When AgInTe₂ (space group P4̄m2) is calculated with r2SCAN meta-GGA, the energy difference ΔE with respect to the I4̄2d phase is 11.04 meV per atom.

When GeS₂ (space group P6₃/mmc) is calculated with MACE-MPA-0 (machine-learned potential) (remark: doubtful: it includes the strain energy of another functional's geometry), the energy difference ΔE with respect to the I4̄2d phase is 468.5 meV per atom.

When AgGaSe₂ (space group Pmn2₁) is calculated with HSE06 hybrid DFT (remark: doubtful: it includes the strain energy of another functional's geometry), the energy difference ΔE with respect to the I4̄2d phase is 93.95 meV per atom.

When CuAu-ordered CuInTe2 (space group P-4m2) is calculated with rev-vdW-DF2 (remark: doubtful: it includes the strain energy of another functional's geometry), the energy difference ΔE with respect to the I4̄2d phase is 4.93 meV per atom.

We ran rev-vdW-DF2 on orthorhombic SiS2 (space group Ibam) and found that its energy difference ΔE with respect to the I4̄2d phase is 7.18 meV per atom.

We ran rSCAN on CuAu-ordered CuInS₂ (remark: doubtful: it includes the strain energy of another functional's geometry) and found that its energy difference ΔE with respect to the I4̄2d phase is 1.17 meV per atom.

We ran rVV10 on CuAlSe₂ (space group P4₂/m) and found that its energy difference ΔE with respect to the I4̄2d phase is 124.5 meV per atom.